{"compound": "Al2GaN2P", "space_group": "P21, No. 4", "method": "PET-OMat-S (machine-learned potential)", "lowest zone-center optical phonon frequency (negative if imaginary) [1/cm]": 139.8}
{"compound": "Hg2SSe", "space_group": "P-4m2", "method": "LDA", "lowest zone-center optical phonon frequency (negative if imaginary) [1/cm]": 21.74}
{"compound": "In4PAs2Sb", "space_group": "Pm", "method": "PET-MAD-S 1.6 (machine-learned potential)", "lowest zone-center optical phonon frequency (negative if imaginary) [1/cm]": 45.54}
{"compound": "MoWTaN3", "space_group": "R3, No. 146", "system": "-0.75% (0001) biaxial strain", "method": "PET-MAD-S 1.6 (machine-learned potential)", "lowest zone-center optical phonon frequency (negative if imaginary) [1/cm]": 158.6}
{"compound": "cubic ScN", "system": "-1.2% strain applied along the [110] axis", "method": "PBEsol", "lowest zone-center optical phonon frequency (negative if imaginary) [1/cm]": 292.2}
{"compound": "Al2PAs", "space_group": "R3m, No. 160", "method": "GFN1-xTB (tight binding)", "lowest zone-center optical phonon frequency (negative if imaginary) [1/cm]": 66.72}
{"compound": "BiBaLi", "space_group": "P-6m2, No. 187", "method": "PET-MAD-S 1.6 (machine-learned potential)", "lowest zone-center optical phonon frequency (negative if imaginary) [1/cm]": 69.30}
{"compound": "MoW3Se5Te3", "space_group": "Pm, No. 6", "method": "MACE-MPA-0+D3(BJ) (machine-learned potential)", "lowest zone-center optical phonon frequency (negative if imaginary) [1/cm]": 22.08}
{"compound": "Be4Se3S", "space_group": "P-43m, No. 215", "system": "-2% (111) biaxial strain", "method": "GFN1-xTB (tight binding)", "lowest zone-center optical phonon frequency (negative if imaginary) [1/cm]": 167.7}
{"compound": "Hf5Ti3N8", "space_group": "C2/m", "method": "MACE-MPA-0 (machine-learned potential)", "lowest zone-center optical phonon frequency (negative if imaginary) [1/cm]": 89.91}
{"compound": "HgZn2MgSe4", "space_group": "Pmm2, No. 25", "system": "+1% (001) biaxial strain", "method": "PBE", "lowest zone-center optical phonon frequency (negative if imaginary) [1/cm]": 28.27}
{"compound": "GeZrO3", "space_group": "Amm2", "method": "PBE", "lowest zone-center optical phonon frequency (negative if imaginary) [1/cm]": -220.0}